First-principles data

pair of bare Mo(110) and, as its reference, amorphous SiO2 with 4.1 OH/nm², initial uptake of tricarbonyl(cycloheptatriene)molybdenum after the inhibitor acetylacetone (enol) (100 Pa; a layer with a one-molecule gap in each cell wherever it stays), at 10 Pa precursor by transition-state theory on rev-vdW-DF2//r2SCAN+rVV10 (no better than guessing on published processes) (remark: this method missed its lab check on sticking probabilities; first steps on ideal surfaces, not a film's selectivity; one patch of a glass that a learned potential made; the limits are for a further step that takes 1 s or no time; the slab has a lower form; this approach missed its lab check on selectivity; uptake on Mo(110) is rough; uptake on SiO2 may be too low) -> lower bound on the orders of magnitude by which uptake is faster on Mo(110) than on SiO2 at 150 °C -5.4, lower bound on the orders of magnitude by which uptake is faster on Mo(110) than on SiO2 at 250 °C -7.4, lower bound on the orders of magnitude by which uptake is faster on Mo(110) than on SiO2 at 350 °C -8.6, upper limit of log10 of the uptake rate on Mo(110) over that on SiO2 at 150 °C 7.6, upper limit of log10 of the uptake rate on Mo(110) over that on SiO2 at 250 °C 9.3, upper limit of log10 of the uptake rate on Mo(110) over that on SiO2 at 350 °C 9.7